HSE06 run on 4H-SiC [P63mc], Al on Si's site next to a vacancy of C, on the hexagonal site of C and the quasi-cubic site of Si, net spin 0 μB at charge +1 and 1 μB at charge 0, in a metastable form at charge +1 finished: offset ΔQ of the potential energy curve minima for charge states +1 and 0 = 1.33 amu^½ Å, largest atomic displacement between the +1 and 0 charge states = 0.13 Å
HISS run on diamond cubic Si [Fd-3m], Ge on Si's site next to interstitial N, net spin 0 μB at charge +1 and 1 μB at charge 0 finished: offset ΔQ of the potential energy curve minima for charge states +1 and 0 = 1.94 amu^½ Å, largest atomic displacement between the +1 and 0 charge states = 0.34 Å
r2SCAN run on bixbyite Y2O3, Fe_Y center, 6-coordinate Y site, mean Y–O bond length 2.28 Å, spin-only moments 4 μB (charge -1) and 3 μB (charge -2), charge -1 in a higher-lying local minimum finished: offset ΔQ of the potential energy curve minima for charge states -1 and -2 = 2.97 amu^½ Å, largest atomic displacement between the -1 and -2 charge states = 0.29 Å
HISS run on zinc-blende SiGe [F-43m], P on Si's site next to a vacancy of Ge, an ordered alloy, net spin 1 μB at charge 0 and 0 μB at charge -1 (remark: the same atoms are lower as another defect) finished: offset ΔQ of the potential energy curve minima for charge states 0 and -1 = 5.82 amu^½ Å, largest atomic displacement between the 0 and -1 charge states = 0.56 Å
HSE06 run on w-AlN, Ir_Al center, spin state with total moment 2 μB for defect charge -2 and 1 μB for defect charge -3, metastable form of the defect at charge -3 finished: offset ΔQ of the potential energy curve minima for charge states -2 and -3 = 3.49 amu^½ Å, largest atomic displacement between the -2 and -3 charge states = 0.22 Å
DD-r²SCAN run on wurtzite GaN [P63mc], Li on Ga's site next to Zn on Ga's site, net spin 1 μB at charge 0 and 2 μB at charge -1, in a metastable form at charge -1 finished: offset ΔQ of the potential energy curve minima for charge states 0 and -1 = 3.24 amu^½ Å, largest atomic displacement between the 0 and -1 charge states = 0.32 Å
r2SCAN run on diamond-cubic Ge, nearest-neighbor P_Ge–C_Ge pair, total spin moment of 1 μB in the 0 charge state and 0 μB in the -1 charge state (remark: the pair isn't bound at some charges) finished: offset ΔQ of the potential energy curve minima for charge states 0 and -1 = 1.34 amu^½ Å, largest atomic displacement between the 0 and -1 charge states = 0.15 Å
DD-r²SCAN run on bixbyite In2O3 [#206], nearest-neighbor Va_In–F_O pair, In site surrounded by 6 O atoms averaging 2.19 Å away, m_tot(q = +2) = 2 μB, m_tot(q = +1) = 1 μB (remark: the same atoms are lower as another defect) finished: offset ΔQ of the potential energy curve minima for charge states +2 and +1 = 3.01 amu^½ Å, largest atomic displacement between the +2 and +1 charge states = 0.17 Å
r2SCAN run on beta-Si3N4, nearest-neighbor Ti_Si–Mg_Si pair, total spin moment of 0 μB in the -2 charge state and 1 μB in the -3 charge state (remark: the pair isn't bound at some charges) finished: offset ΔQ of the potential energy curve minima for charge states -2 and -3 = 1.26 amu^½ Å, largest atomic displacement between the -2 and -3 charge states = 0.11 Å
DD-r²SCAN run on rock-salt MgO, Ag_Mg center, total spin moment of 2 μB in the +1 charge state and 1 μB in the 0 charge state finished: offset ΔQ of the potential energy curve minima for charge states +1 and 0 = 1.36 amu^½ Å, largest atomic displacement between the +1 and 0 charge states = 0.17 Å
HSE06 run on zinc-blende ZnS [F-43m], Cr on Zn's site, net spin 4 μB at charge 0 and 5 μB at charge -1 finished: offset ΔQ of the potential energy curve minima for charge states 0 and -1 = 2.26 amu^½ Å, largest atomic displacement between the 0 and -1 charge states = 0.10 Å
DD-r²SCAN run on α-Al2O3, Ta_Al center, total spin moment of 0 μB in the +2 charge state and 1 μB in the +1 charge state finished: offset ΔQ of the potential energy curve minima for charge states +2 and +1 = 1.21 amu^½ Å, largest atomic displacement between the +2 and +1 charge states = 0.11 Å